{"compound": "Cs2ZnF5", "space_group": "P4/mmm, No. 123", "method": "GGA-PBEsol", "bulk elastic modulus [GPa]": 23}
{"compound": "SrB2C2", "space_group": "I4/mcm, No. 140", "method": "GGA-PBEsol", "bulk elastic modulus [GPa]": 134}
{"compound": "Ba2MgCl6", "space_group": "P-62m, No. 189", "method": "GGA-PBEsol", "bulk elastic modulus [GPa]": 42}
{"compound": "MgBe2Zn2Se5", "space_group": "R3m", "method": "PET-OMAD-S (machine-learned potential)", "bulk elastic modulus [GPa]": 63}
{"compound": "Ta4W3Al", "space_group": "Pmmm, No. 47", "method": "EAM (force field)", "bulk elastic modulus [GPa]": 192}
{"compound": "ScGa2AlN4", "space_group": "Pmm2, No. 25", "method": "GGA-PBEsol", "bulk elastic modulus [GPa]": 176}
{"compound": "Sn5S2Te3", "space_group": "Cm, No. 8", "method": "LDA", "bulk elastic modulus [GPa]": 43}
{"compound": "Na3HF2", "space_group": "P-3m1, No. 164", "method": "PET-MAD-S 1.6 (machine-learned potential)", "bulk elastic modulus [GPa]": 38}
{"compound": "Sr4PtAu", "space_group": "P4/mmm, No. 123", "method": "GGA-PBEsol", "bulk elastic modulus [GPa]": 32}
{"compound": "Hf2TiS4Se2", "space_group": "Cm", "method": "rVV10", "bulk elastic modulus [GPa]": 39}
{"compound": "Ca2NiPtIn4", "space_group": "Amm2", "method": "HSE06", "bulk elastic modulus [GPa]": 67}
{"compound": "RuLiZn2", "space_group": "P4/mmm, No. 123", "method": "MACE-MPA-0 (machine-learned potential)", "bulk elastic modulus [GPa]": 112}
{"compound": "ZrTaNb2N4", "space_group": "P3m1, No. 156", "method": "MACE-MPA-0 (machine-learned potential)", "bulk elastic modulus [GPa]": 326}
{"compound": "Ca2MgTe3", "space_group": "P-3m1, No. 164", "method": "GGA-PBEsol", "bulk elastic modulus [GPa]": 43}
{"compound": "V6WMo", "space_group": "P4/mmm", "method": "GGA-PBEsol", "bulk elastic modulus [GPa]": 223}
{"compound": "Na4HCl2Br", "space_group": "P2/m, No. 10", "method": "GGA-PBEsol", "bulk elastic modulus [GPa]": 23}
{"compound": "Zr2MoCu", "space_group": "Fm-3m, No. 225", "method": "GGA-PBEsol", "bulk elastic modulus [GPa]": 149}
{"compound": "La2Pt2IBr", "space_group": "C2/m, No. 12", "method": "rVV10", "bulk elastic modulus [GPa]": 32}
{"compound": "InCuSn", "space_group": "F-43m, No. 216", "method": "GGA-PBEsol", "bulk elastic modulus [GPa]": 73}
{"compound": "Li4MgZn3As4", "space_group": "P-43m, No. 215", "method": "PET-MAD-S 1.6 (machine-learned potential)", "bulk elastic modulus [GPa]": 55}
{"compound": "CsNa2RhCl6", "space_group": "R-3", "method": "GGA-PBEsol", "bulk elastic modulus [GPa]": 14}
{"compound": "CaB2SiO6", "space_group": "R-3, No. 148", "method": "GGA-PBEsol", "bulk elastic modulus [GPa]": 148}
{"compound": "SnGeS4", "space_group": "I-4, No. 82", "method": "GGA-PBEsol", "bulk elastic modulus [GPa]": 17}
{"compound": "Ti4CoCuAl4", "space_group": "Amm2, No. 38", "method": "SevenNet-l3i5 (machine-learned potential)", "bulk elastic modulus [GPa]": 124}